Crystal	Space group	System	Theory	Result	measured
VPd2Au	P4/mmm	+1.5% uniaxial strain along [100]	rev-vdW-DF2	wavenumber of the lowest-lying optical phonon at the Brillouin zone centre (negative if imaginary) 78.79 1/cm	-
orthorhombic SiC	Imm2	-	PET-MAD-S 1.6 (machine-learned potential)	wavenumber of the lowest-lying optical phonon at the Brillouin zone centre (negative if imaginary) 282.4 1/cm; average lattice thermal conductivity at 300 K 240.5 W/(m K); isotropic average of the lattice thermal conductivity tensor at 300 K in the absence of isotopic disorder 263.2 W/(m K)	SiC (4H, P63mc): thermal conductivity = 4.9 W/(cm K), or 490 W/(m K) (300 K)
orthorhombic InAl$_3$P$_2$SbAs	Amm2	at 6 GPa	PET-MAD-S 1.6 (machine-learned potential)	wavenumber of the lowest-lying optical phonon at the Brillouin zone centre (negative if imaginary) 26.19 1/cm	-
rhombohedral BaSe	R3m	-	PBEsol	wavenumber of the lowest-lying optical phonon at the Brillouin zone centre (negative if imaginary) 66.16 1/cm; average lattice thermal conductivity at 300 K 3.347 W/(m K); phonon thermal conductivity perpendicular to the c-axis at 300 K 3.334 W/(m K); lattice thermal conductivity κ$_L$ along c at 300 K 3.372 W/(m K); isotropic average of the lattice thermal conductivity tensor at 300 K in the absence of isotopic disorder 3.389 W/(m K)	-
tetragonal ZrAgCu	I4mm	-	r2SCAN	wavenumber of the lowest-lying optical phonon at the Brillouin zone centre (negative if imaginary) 142.6 1/cm	-
1T-NbSe$_2$	-	+5.4% shear, axes [11$\bar{2}$0] and [0001]	HSE06+D3(BJ)	wavenumber of the lowest-lying optical phonon at the Brillouin zone centre (negative if imaginary) 157.4 1/cm	-
orthorhombic AsTe$_3$	Pmmm	lattice fixed to that of SbTe$_3$	PBEsol	wavenumber of the lowest-lying optical phonon at the Brillouin zone centre (negative if imaginary) -66.18 1/cm	-
POFCl2	P21/c	at 4 GPa	r2SCAN+D3(BJ)	wavenumber of the lowest-lying optical phonon at the Brillouin zone centre (negative if imaginary) 53.75 1/cm	-